S on Si's site with added H near the interface of pseudomorphic Si0.75Ge0.25 on Si(001), 3.4 Å from interface 1 on the Si side
functional: DFT (r2SCAN)
remark: one site in one model; not checked against measurements
binding energy (positive if bound) relative to interstitial H 6.8 Å into the Si (Fermi level at the VBM of Si0.75Ge0.25): 1.50 eV
binding energy (positive if bound) relative to interstitial H 6.8 Å into the Si (Fermi level at mid-gap of Si0.75Ge0.25): 1.78 eV
binding energy (positive if bound) relative to interstitial H 6.8 Å into the Si (Fermi level at the CBM of Si0.75Ge0.25): 1.42 eV